ScHfNi$_{2}$ (Amm2) was studied in DFT-r2SCAN, where its formation enthalpy equals -0.47 eV per atom. FrPH$_{2}$ (Pmmn) was studied in r2SCAN+rVV10, where its energy separation ΔE to the next valence band equals 0.00 eV.